aminated monoclinic HfO2(001), with 3.8 bridging NH2 and 3.8 bridging OH per nm², surface Hf atom (bonded to 6 O, and to F of the adsorbate; 1.6 Å below the adsorbate-free surface's top heavy atom) beside reacted HF (split into F (on Hf) and H (on N)), coverage 0.95 per nm²
functional: HSE06 ΔSCF on r2SCAN+rVV10 geometries
remark: its lab check passed, but had no case like this; the surface is metastable, as it has a lower form; other products may be lower; less sure for a transition metal in a compound
Hf 4f7/2 binding energy shift relative to the substrate peak: 0.26 eV

hydroxylated hexagonal La2O3(0001), with 10.0 OH per nm², Hf atom (in C7H11HfN; bonded to N and 5 C, and to 2 O of the surface) of the adsorbed product of the step O-H* + O-Hf(C5H5)(NMe2)2* → (O)2Hf(C5H5)(NMe2)* + HNMe2 (earlier: HfCp(NMe2)3 binds at O-H and loses NMe2 as HNMe2), coverage 0.83 per nm²
functional: PBEsol ΔSCF on r2SCAN+rVV10 geometries
remark: not checked against measurements; one of several forms of this termination; the surface is metastable, as it has a lower form; the product may have lower forms; a little less sure, as it converged slowly; less sure for a transition metal in a compound
Hf 4f7/2 BE shift vs. Hf bound to 3 N and 5 C in CpHf(NMe2)3 vapor: -1.18 eV

bare (111) slab of bixbyite-phase In2O3, Hf atom (bonded to 4 N, and to O of the surface) of intact adsorbed Hf(NMe2)4, coverage 0.56 per nm²
functional: r2SCAN ΔSCF on r2SCAN+rVV10 geometries
remark: not checked against measurements; less sure for a transition metal in a compound
Hf 4f7/2 core-level shift referenced to Hf bound to 4 N in gaseous TDMAH: 0.76 eV
initial-state part of the Hf 4f7/2 binding-energy shift relative to Hf bonded to 4 N in gaseous Hf(NMe2)4: 1.75 eV
hafnium 4f7/2 core-level shift, final-state component, relative to Hf bonded to 4 N in gaseous TDMAH: -0.99 eV

AlN(0001) surface with 3/4 of the topmost Al atoms terminated by OH and the remaining 1/4 by H2O, Hf atom (in C8H26HfN4; bonded to 4 N, and to O of the surface) of reacted Hf(NMe2)4 (turned into C8H26HfN4 (with H2 from the slab, on O)), coverage 1.00 per nm²
functional: PBEsol ΔSCF on r2SCAN+rVV10 geometries
remark: not checked against measurements; the slab has an unscreened polarization field; the surface is metastable, as it has a lower form; other products may be lower; less sure for a transition metal in a compound
Hf 4f7/2 core-level shift referenced to Hf bound to 4 N in gaseous TDMAH: 1.66 eV

bare β-Si3N4(0001), Hf atom (bonded to 4 N, and to 3 N of the surface) of intact adsorbed Hf(NEtMe)4, coverage 0.67 per nm²
functional: r2SCAN ΔSCF on r2SCAN+rVV10 geometries
remark: not checked against measurements; the surface is metastable, as it has a lower form; partly dissociated, with a bond stretched by over 18%; less sure, as electrons probably drifted into a level that the hole pulls down; less sure for a transition metal in a compound
Hf 4f7/2 binding energy shift relative to Hf bonded to 4 N in gas-phase Hf(NEtMe)4: 1.99 eV
final-state (screening) contribution to the Hf 4f7/2 core-level shift relative to Hf bonded to 4 N in gaseous Hf(NEtMe)4: -1.23 eV

amorphous InGaZnO4 bearing 6.9 OH groups per square nanometer, Hf atom (in C4H13HfN2O; bonded to O and 2 N, and to 2 O of the surface) of the adsorbed product of the step O-Hf(NMe2)3* + H2O → O-Hf(NMe2)2(OH)* + HNMe2 (earlier: Hf(NMe2)4 binds at O-H and loses NMe2 as HNMe2), coverage 0.86 per nm²
functional: HSE06 ΔSCF on r2SCAN+rVV10 geometries
remark: not checked against measurements; one small patch, and a learned potential made the glass; the surface is metastable, as it has a lower form; the product may have lower forms; less sure for a transition metal in a compound
Hf 4f7/2 core-level shift referenced to Hf bound to 4 N in gaseous TDMAH: 0.53 eV

(110) surface of tungsten with a 2×1 superstructure of oxygen in threefold hollows at half-monolayer coverage, Hf atom (in C6H18HfN3; bonded to 3 N, and to 2 O of the surface) of the adsorbed product of the step Hf(NMe2)4 → Hf(NMe2)3* + NMe2*, coverage 0.88 per nm²
functional: r2SCAN ΔSCF on r2SCAN+rVV10 geometries
remark: not checked against measurements; the product may have lower forms; less sure for a transition metal in a compound
ΔBE(Hf 4f7/2) + Φ(adsorbate-free surface), relative to Hf coordinated to 4 N in gaseous Hf(NMe2)4: 0.51 eV
initial-state part of the Hf 4f7/2 shift (relative to Hf bonded to 4 N in gaseous Hf(NMe2)4, after adding the adsorbate-free surface's work function): 2.40 eV
final-state (screening) part of the Hf 4f7/2 shift (relative to Hf bonded to 4 N in gaseous Hf(NMe2)4, after adding the adsorbate-free surface's work function): -1.89 eV

α-cristobalite SiO2(101) with 4.9 single silanols per nm², Hf atom (in Cl2Hf; bonded to 2 Cl, and to 2 O of the surface) of the adsorbed product of the step O-HfCl3* + H → O-HfCl2* + HCl (earlier: HfCl4 binds at O-H and loses Cl as HCl), coverage 0.61 per nm²
functional: r2SCAN ΔSCF on r2SCAN+rVV10 geometries
remark: not checked against measurements; the product may have lower forms; about the mean of a spin-split line; less sure for a transition metal in a compound
Hf 4f7/2 core-level shift with respect to Hf bound to 4 Cl atoms in gaseous HfCl4: -2.05 eV
ΔBE_initial(Hf 4f7/2) vs. Hf bonded to 4 Cl in HfCl4(g): -1.45 eV
Hf 4f7/2 BE shift due to final-state effects, referenced to Hf with 4 bonded Cl neighbors in HfCl4 vapor: -0.60 eV